Computed values

Compound & Space group & Case & Functional & High-frequency dielectric constant ε$_∞$ used in the AMSET calculation \\
\hline
In$_8$Ga$_3$AlAs$_{12}$ & I-4 & temperature: 300, bands: hse06, carriers: electrons, doping: 19 & perturbation theory (r2SCAN) & 12.3 \\